First-principles data

Calculations on Ta/1H-MoS₂ free-standing monolayer with two adjacent top-face S monovacancies (one Ta atom) with HSE06+rVV10 on r2SCAN+rVV10 geometries (remark: not checked against measurements; from below, a trap on the path costs more to leave; leaving the opening costs more) yield a barrier to pass through the sheet from where it lands (from above) of 2.90 eV.

With RPBE on r2SCAN+rVV10 geometries, we obtain for one Sb atom on free-standing monolayer 1H-WS2 with a vacancy of one W and three of its S neighbours (cut from the upper face) (remark: not checked against measurements; leaving the opening costs more) a barrier to pass through the sheet from where it lands (from above) of 1.28 eV and a barrier to pass through the sheet from where it lands (from below) of 1.20 eV.

Calculations on one Ir atom on free-standing monolayer 1T-PtSe2 with one Se vacancy in the upper face with RPBE on r2SCAN+rVV10 geometries (remark: not checked against measurements; may not be converged; from below, a trap on the path costs more to leave; assumes that the spin changes freely) yield a barrier to pass through the sheet from where it lands (from above) of 2.56 eV and a barrier to pass through the sheet from where it lands (from below) of 0.47 eV.

Calculations on one W atom on free-standing pristine graphene, at 2% biaxial tension with HSE06+rVV10 on r2SCAN+rVV10 geometries (remark: not checked against measurements; assumes that the spin changes freely) yield a barrier to pass through the sheet from where it lands of 5.23 eV.

With HSE06+rVV10 on r2SCAN+rVV10 geometries, we obtain for one Cu adatom on free-standing monolayer h-BN with a tetravacancy (one N and its three neighbours removed) with O substituted at all 6 rim sites (remark: not checked against measurements) a barrier to pass through the sheet from where it lands of 0.49 eV.

With HSE06+rVV10 on r2SCAN+rVV10 geometries, we obtain for one Na atom on suspended single-layer h-BN with a double vacancy (remark: not checked against measurements; leaving the opening costs more) a barrier to pass through the sheet from where it lands of 2.18 eV.

Calculations on a single Ni atom on free-standing graphene with a mono-H-terminated divacancy (4 rim atoms, one H each) with RPBE on r2SCAN+rVV10 geometries (remark: not checked against measurements; a trap on the path costs more to leave; leaving the opening costs more) yield a barrier to pass through the sheet from where it lands of 0.34 eV.

Calculations on Ni single atom + 21.8° 5/7 tilt GB (B-B bonds) in free-standing h-BN monolayer with rev-vdW-DF2 on r2SCAN+rVV10 geometries (remark: not checked against measurements) yield a barrier to pass through the sheet from where it lands (from above) of 1.63 eV and a barrier to pass through the sheet from where it lands (from below) of 1.18 eV.

Calculations on one Sr atom on free-standing monolayer 1H-MoS2 with one Mo vacancy with RPBE on r2SCAN+rVV10 geometries (remark: not checked against measurements; leaving the opening costs more) yield a barrier to pass through the sheet from where it lands of 1.10 eV.

Calculations on a single Ir atom on free-standing monolayer 1H-MoS₂ doped with O at both S sites of one column with r2SCAN+rVV10 (remark: not checked against measurements) yield a barrier to pass through the sheet from where it lands of 2.99 eV.

Calculations on isolated Ni atom on substrate-free 1T-HfS₂ single layer with a cross-layer S vacancy pair on nearest-neighbour top and bottom sites with r2SCAN+rVV10 (remark: not checked against measurements) yield a barrier to pass through the sheet from where it lands of 1.51 eV.

With r2SCAN+rVV10, we obtain for one Au atom on free-standing graphene with a N-substituted C monovacancy (3 N atoms replacing the rim atoms) (remark: not checked against measurements) a barrier to pass through the sheet from where it lands of 3.61 eV.

With r2SCAN+rVV10, we obtain for Fe single atom + 21.8° 5/7 tilt GB (B-B bonds) in free-standing h-BN monolayer (remark: not checked against measurements; assumes that the spin changes freely) a barrier to pass through the sheet from where it lands (from above) of 1.83 eV and a barrier to pass through the sheet from where it lands (from below) of 1.61 eV.

Calculations on a single Ni adatom on free-standing pristine monolayer 1H-WSe₂ under 2% biaxial tensile strain with r2SCAN+rVV10 (remark: not checked against measurements) yield a barrier to pass through the sheet from where it lands of 1.10 eV.

With rev-vdW-DF2, we obtain for lone cadmium adatom on suspended monolayer 1H-TaS₂ with a tantalum monovacancy (remark: not checked against measurements; the atom falls into the opening, which then holds it; a hop in from further out wasn't calculated; leaving the opening costs more) a barrier to pass through the sheet from where it lands of 0.00 eV.

With r2SCAN+rVV10, we obtain for one Bi atom on a substrate-free 1T-HfSe₂ single layer with an isolated Se vacancy in the upper atomic plane of Se (remark: not checked against measurements; may not be converged) a barrier to pass through the sheet from where it lands (from above) of 4.38 eV and a barrier to pass through the sheet from where it lands (from below) of 1.76 eV.